{"compound": "Ta2SiGe", "space_group": "Cmmm, orthorhombic", "method": "LDA", "density of states within about 0.2 eV of the Fermi energy [states/eV per atom]": 0.417, "mean carrier speed at the Fermi energy [10⁵ m/s]": 7.425}
{"compound": "CsRb2MgBr5", "space_group": "Immm, orthorhombic", "method": "r²SCAN+D3(BJ)", "remark": "without LO-TO splitting", "top zone-centre optical mode [1/cm]": 245}
{"compound": "Mg3HgS2Se2", "space_group": "Pmm2, orthorhombic", "method": "r²SCAN+D4", "electron band mass [mₑ]": 0.24}
{"compound": "Mg3Rh4Al", "space_group": "P4/mmm, tetragonal", "method": "GGA-PBEsol", "formation energy [eV atom⁻¹]": -0.6}
{"compound": "MgTiPtZn", "space_group": "F-43m, cubic", "method": "SOGGA11", "formation energy [eV atom⁻¹]": -0.6}
{"compound": "Na3TeF", "space_group": "Pm-3m, cubic", "system": "at 6 GPa", "method": "GGA-PBEsol", "ε(0)": 8}
{"compound": "LiLaYC3O9F", "space_group": "P3m1, trigonal", "method": "RS-DDH", "calculated band-gap energy [eV]": 7.5}
{"compound": "MgCd2ZnSe4", "space_group": "P3m1, trigonal", "method": "GGA-PBEsol", "elastic Debye temperature θD [K]": 205.4}